[r²SCAN+rVV10] an S vacancy with added 2 H near the interface of amorphous Al2O3 on monolayer MoS2, 1.5 Å into the monolayer MoS2 from interface 1 (remark: one site in one model; a broken-symmetry spin state; not checked against measurements): binding energy (positive if bound) relative to 2 free H atoms (charge -1 before and after) = 5.38 eV, binding energy (positive if bound) relative to 2 free H atoms (Fermi level at the CBM of monolayer MoS2) = 5.53 eV
[r²SCAN] missing oxygen atom with 2 added hydrogen atoms near the interface of o-HfO2(100) on a-SiO2, 0.3 Å into the orthorhombic HfO2 from interface 1 (remark: one site in one model; includes a wider rearrangement of the stack; not checked against measurements): binding energy (positive if bound) relative to 2 free H atoms (charge +2 before and after) = 5.02 eV, binding energy (positive if bound) relative to 2 free H atoms (charge +1 before and after) = 4.96 eV, binding energy (positive if bound) relative to 2 free H atoms (Fermi level at mid-gap of orthorhombic HfO2) = 5.02 eV